Computed values

## TiVS2 (Pmma)
r²SCAN+SOC results
Ti orbital moment for magnetization along the b axis: -0.020 μ_B
orbital moment μL of Ti for spins parallel to the a axis: -0.025 μ_B
orbital moment μL of V for spins parallel to the a axis: -0.022 μ_B

## FeAgZn6 (P4/mmm, no. 123)
r²SCAN+SOC results
μ_orb of Fe (spins ∥ c): 0.058 μ_B
orbital moment μL of Fe for spins parallel to the a axis: 0.058 μ_B

## FeRhPt2 (Cmmm, no. 65)
r²SCAN+SOC results
Fe orbital moment for magnetization along the b axis: 0.066 μ_B
Rh orbital moment for magnetization along the b axis: 0.043 μ_B
Pt orbital moment for magnetization along the b axis: 0.057 μ_B
orbital moment μL of Fe for spins parallel to the a axis: 0.070 μ_B
orbital moment μL of Rh for spins parallel to the a axis: 0.035 μ_B
orbital moment μL of Pt for spins parallel to the a axis: 0.059 μ_B

## Sr2Ni15Zn2 (R-3m, no. 166)
r²SCAN+SOC results
μ_orb of Sr (spins ∥ c): -0.002 μ_B
orbital moment μL of Sr for spins parallel to the a axis: -0.001 μ_B

## V2Mn3Si (Cmmm)
r²SCAN+SOC results
orbital moment μL of Si for spins parallel to the a axis: -0.002 μ_B
Si orbital moment for magnetization along the b axis: -0.002 μ_B

## MoFe3 (P4/mmm, no. 123)
r²SCAN+SOC results
μ_orb of Mo (spins ∥ c): 0.003 μ_B
orbital moment μL of Mo for spins parallel to the a axis: 0.009 μ_B

## CoNiPt2 (P4/mmm)
r²SCAN+SOC results
μ_orb of Ni (spins ∥ c): 0.021 μ_B
μ_orb of Pt (spins ∥ c): 0.096 μ_B
orbital moment μL of Co for spins parallel to the a axis: 0.075 μ_B
orbital moment μL of Ni for spins parallel to the a axis: 0.031 μ_B
orbital moment μL of Pt for spins parallel to the a axis: 0.099 μ_B

## CrZn6 (Fm-3m, no. 225)
r²SCAN+SOC results
μ_orb of Cr (spins ∥ c): -0.019 μ_B
orbital moment μL of Cr for spins parallel to the a axis: -0.018 μ_B